orthorhombic TlCu4F7 (#71) / hybrid DFT (HSE06) / largest absolute integrated magnetization in any Cu atomic sphere: 0.46 μ_B
triclinic AgBi2Cl8 (#2) / r2SCAN+rVV10 / net magnetic moment μ: 0.00 Bohr magnetons per atom
Y3PdIn2Al3 (P-62m) / DFT (r2SCAN) / average imaginary part of the interband relative permittivity (800–2500 nm): 27
orthorhombic BaCaCdBi2 (#36) / r2SCAN+rVV10 / hole effective mass along c: 0.10 m₀ / a-axis hole effective mass: 0.52 m₀ / hole effective mass along the b axis: 0.62 m₀
monoclinic K3BiPu2S6 (#12) / r2SCAN+rVV10 shifted to the HSE06 gap / long-wavelength index of refraction: 2.21 / ε∞: 4.87 / n(589 nm): 2.29 / birefringence Δn at long wavelengths: 0.183 / birefringence Δn at 589 nm: 0.228 / Abbe value: 18
orthorhombic Ba2Sb2As (#71) / r2SCAN+rVV10 / N(EF): 0.40 per eV per atom
monoclinic Ba2PbF8 (#8) / DFT (r2SCAN) / rate of change of the band gap with pressure: -16.0 meV/GPa / computed band gap volume deformation potential: 0.59 eV / computed volume deformation potential of the minimum direct band gap: -0.19 eV / bulk modulus of elasticity: 36.8 GPa
monoclinic La6RhSe5 (#12) / r2SCAN+rVV10 / unscreened free-carrier plasma energy ħω_p: 1.87 eV / lowest of the three principal unscreened plasma energies: 1.76 eV / lowest-energy plasmon: 11.61 eV / fraction of incident sunlight absorbed by an opaque specimen: 57 % / light transmittance τv of a 10 nm layer: 66 % / energy width ΔE of the hyperbolic window: 0.00 eV